First-principles data

α-cristobalite SiO2(101) with 2.4 OSiMe3 and 2.4 OH per nm², etch step (*O)Si(CH3)3 + H2O(g) → *OH + Si(CH3)3(OH)(g) (H2O breaking the last Si-O back bond), 1.63 nm² cell by r²SCAN+rVV10 (remark: this method missed its lab check on barriers; a higher saddle may lie on the way) => E$_a$ from the adsorbed state 1.80 eV, energy of the transition state relative to the isolated reactants 0.99 eV, transition-state energy relative to the adsorbed products 1.73 eV
Si(111):H (1 H per top Si), etch step (*Si)GeH2F → *SiF + GeH2(g) (GeH2 leaving), 1.15 nm² cell by HSE06-D3(BJ)//r²SCAN+rVV10 (remark: r2SCAN+rVV10 missed its lab check on barriers; the products lie above the transition state; the saddle covers only part of the step) => reaction barrier height 1.59 eV, ΔE$_{overall}$ (maximum of later-state minus earlier-state energy, incl. desorption) 1.75 eV